Calculated properties

Au2Ge2BiSb (Pm, #6), -1% uniaxial strain parallel to [001] by DFT-r2SCAN → lowest zone-center optical phonon frequency (negative if imaginary) 37.21 cm-1
1T-PtSe2 (P-3m1), +0.5% uniaxial strain along [11-20] by vdW-DF2 → lowest zone-center optical phonon frequency (negative if imaginary) 136.8 cm-1
GaAl2BAs4 (Pmm2, #25) by DFT-PBEsol → lowest zone-center optical phonon frequency (negative if imaginary) 69.33 cm-1
MgCd3Hg2Te6 (P3m1, #156), +3.6% strain along the [1-100] axis, no transverse cell relaxation by DFT-r2SCAN → lowest zone-center optical phonon frequency (negative if imaginary) 16.76 cm-1
LiBrF4 (I-4, #82) by DFT-PBEsol → lowest zone-center optical phonon frequency (negative if imaginary) 100.3 cm-1, ⟨ε∞⟩ 2.244, directionally averaged long-wavelength refractive index 1.498, optical birefringence (extraordinary minus ordinary) -0.259
L21 VMn2Si, under 7.5 GPa pressure by HISS → lowest zone-center optical phonon frequency (negative if imaginary) 282.3 cm-1
Sc2HfN2 (R-3m, #166) by rVV10 → lowest zone-center optical phonon frequency (negative if imaginary) 151.3 cm-1
Cr2S3Se (P3m1, #156) by rVV10 → lowest zone-center optical phonon frequency (negative if imaginary) 23.24 cm-1
TaNbCo3Ag (R3m) by DFT-r2SCAN → lowest zone-center optical phonon frequency (negative if imaginary) -98.95 cm-1
Ag4Al (Immm, #71) by GAM → lowest zone-center optical phonon frequency (negative if imaginary) 54.39 cm-1
Ba2FeH6 (Fm-3m, #225) by PET-OMat-S (machine-learned potential) → lowest zone-center optical phonon frequency (negative if imaginary) 99.16 cm-1
MgTe (R-3m), -0.5% biaxial strain in the (0001) plane by rev-vdW-DF2 → lowest zone-center optical phonon frequency (negative if imaginary) 60.88 cm-1